{"compound": "ZnCdMnNbO₆", "space_group": "P1, no. 1", "system": "ferromagnetic (001) planes stacked antiferromagnetically", "method": "r2SCAN+rVV10", "calculated electronic band gap [eV]": 1.44}
{"compound": "Hf2Mn4Al3", "space_group": "P-3m1", "system": "no spin", "method": "WC", "atomic volume [Å^3/atom]": 13.9}
{"compound": "SeBr₃", "space_group": "Cm, no. 8", "system": "constrained to the TeBr₃ lattice", "method": "HSE06+D3", "remark": "doubtful", "CBM effective mass [mₑ]": 2.05}
{"compound": "Li₅PS₄Cl₂", "space_group": "Amm2, no. 38", "method": "HSE06", "calculated smallest valence-to-conduction band gap at the same k-point [eV]": 3.915}